DFT-r2SCAN gives V3Ta2CN4 [P3m1, #156] a calculated energy gap of 0.00 eV.
DFT-r2SCAN predicts that wurtzite beryllium oxide [P6_3mc, #186] (+3.6% uniaxial strain along [1-100]) has a strain energy of 10.65 meV per atom and a uniaxial stress (tension positive) of 14.08 GPa.
DFT (LDA) gives Zn2NH [R-3m, #166] an electronic DOS in a window of about ±0.2 eV centered on the Fermi energy of 0.180 states/eV per atom, an average electron speed at the Fermi level of 3.976 10⁵ m/s, a single-crystal elastic constant C11 of 191.6 GPa, a single-crystal elastic constant C12 of 115.6 GPa, a single-crystal elastic constant C13 of 45.02 GPa and a single-crystal elastic constant C33 of 111.0 GPa.
HSEsol predicts that YSc2GaN4 [Pmmm] has a calculated smallest direct gap of 1.532 eV.
DFT-PBEsol gives La2SSe2 [Immm, #71] a total (electronic + ionic) dielectric constant of 15.7.
LAK gives Mn2LaSi2 [I4/mmm, #139] a net magnetic moment μ of 1.58 μB/atom. In experiments on it, the saturation moment per atom is 0.616 μB (ThCr2Si2 type, powder, 4.2 K, at 20 kOe, Faraday method).
DFT-PBEsol gives NbV2ZrN4 [P4/mmm, #123] (remark: not the ground state) an incompressibility of 280 GPa.
DFT-PBEsol predicts that HfTiMnRh [P4mm] has a single-crystal elastic constant C13 of 131.2 GPa, a single-crystal elastic constant C33 of 348.6 GPa, a single-crystal elastic constant C44 of 63.23 GPa, a ν_H of 0.322, a polycrystalline P-wave velocity of 5.305 km/s and a transverse acoustic velocity v_T in polycrystalline form of 2.716 km/s.
DFT-r2SCAN gives Mg7CdS5Se3 [P3m1, #156] a density of 2.899 g cm⁻³, a nearest-neighbor distance averaged over all atoms of 2.481 Å, a unit cell dimension a of 4.100 Å, a unit-cell parameter c of 26.75 Å and a mean bond length between the Mg site and its 4 nearest neighbours of 2.507 Å.
DFT-HSE06 predicts that TiZrGe2O8 [Immm, #71] (at 2.5 GPa) has a V/N of 10.3 Å3/atom.
AM05 predicts that ZrNaRb2OF5 [I4mm, #107] (remark: doubtful) has a direction-averaged hole mass m_h (harmonic mean) of 4.149 m0.
DFT-r2SCAN gives Co4RhTa [F-43m, #216] (remark: doubtful) a Hill-averaged shear modulus G_H of 84.32 GPa, an aggregate Young's modulus Y (VRH) of 225.7 GPa, a single-crystal elastic constant C11 of 339.6 GPa, a single-crystal elastic constant C12 of 179.1 GPa, a single-crystal elastic constant C44 of 87.15 GPa and a ν_H of 0.338.
DFT-HSE06 gives MgBaO2 [P4/nmm, #129] a unit cell dimension a of 3.927 Å, a unit-cell parameter c of 7.787 Å, a density of 5.356 g cm⁻³, a nearest-neighbor distance averaged over all atoms of 2.185 Å, a minimum distance from Mg to its nearest neighbors of 2.028 Å and a maximum distance from Mg to its first-shell neighbors of 2.058 Å.
r2SCAN+D3(BJ)-ATM+SOC gives RhYC2 [Amm2, #38] (+2% uniaxial strain along [010]) a V/N of 13.3 Å3/atom.
DFT-r2SCAN predicts that Ga4Ca2SO7 [R3m, #160] has a density of 4.806 g cm⁻³, a nearest-neighbor distance averaged over all atoms of 2.047 Å, a unit cell dimension a of 6.289 Å, a unit-cell parameter c of 15.22 Å and an average first-shell bond length around the Ga site of 2.049 Å.
DFT-PBEsol predicts that Sr2BN2H [R-3m, #166] has a ΔH_f of -0.97 eV atom⁻¹.